DFT results

Q: What does DFT (LDA) give for trigonal ZrSn₂S₆ (P3̄1m) (P-31m order with 33% unlike pairs) (remark: doubtful: it includes the strain energy of another functional's geometry)?
A: The configurational energy relative to the ordered P3̄1m structure containing 67% unlike pairs is -53.32 meV atom⁻¹.